{"compound": "4H-SiC", "system": "Ge_Si center, 4H polytype, hexagonal (h) Si site, neutral, 1e20 defects/cm³", "method": "r2SCAN + T-matrix and Boltzmann transport", "remark": "this method missed its lab check", "lattice thermal conductivity at 300 K (perpendicular to c) [W/(m K)]": 233, "lattice thermal conductivity at 300 K (along c) [W/(m K)]": 204}